{"compound": "monoclinic KLaCu2Sb2", "space_group": "C2/m", "method": "r2SCAN", "net spin moment [μB/atom]": 0.00}
{"compound": "orthorhombic Ti2MnSi2", "space_group": "Immm", "method": "r2SCAN", "net spin moment [μB/atom]": 0.00}
{"compound": "TbAsO4", "space_group": "I41/amd", "method": "PBE", "remark": "4f moments left out", "net spin moment [μB/atom]": 0.00}
{"compound": "orthorhombic ordered W1.5Mo0.5B", "space_group": "Fmm2", "method": "r2SCAN", "net spin moment [μB/atom]": 0.00}
{"compound": "Ba8PdTe5O24", "space_group": "R3m", "method": "r2SCAN", "net spin moment [μB/atom]": 0.00}
{"compound": "rhombohedral Li2Ag2Sn", "space_group": "R3m", "method": "r2SCAN", "net spin moment [μB/atom]": 0.00}
{"compound": "monoclinic CsScS2", "space_group": "C2/c", "method": "HSE06", "net spin moment [μB/atom]": 0.00}
{"compound": "HoScO2Br2", "space_group": "P4mm", "method": "r²SCAN+rVV10", "remark": "4f moments left out", "net spin moment [μB/atom]": 0.00}
{"compound": "tetragonal MgPt2Ga", "space_group": "I4/mmm", "method": "r2SCAN", "net spin moment [μB/atom]": 0.00}
{"compound": "double perovskite Ba2CdWO6", "space_group": "Fm-3m", "method": "HSE06", "net spin moment [μB/atom]": 0.00}
{"compound": "orthorhombic WTe2 (tungsten ditelluride)", "space_group": "Pnnm", "method": "r²SCAN+rVV10", "net spin moment [μB/atom]": 0.00}
{"compound": "tetragonal Eu3Hg2", "space_group": "P4/mbm", "method": "r2SCAN", "net spin moment [μB/atom]": 4.60}
{"compound": "orthorhombic SrPtAl2", "space_group": "Cmcm", "method": "PBE", "net spin moment [μB/atom]": 0.00}
{"compound": "monoclinic Rb2KFeF6", "space_group": "C2/m", "method": "HSE06", "net spin moment [μB/atom]": 0.50}
{"compound": "tetragonal Na4RhH5", "space_group": "I4", "method": "r2SCAN", "net spin moment [μB/atom]": 0.00}
{"compound": "SrBeO2", "space_group": "Cmce", "method": "r2SCAN", "net spin moment [μB/atom]": 0.00}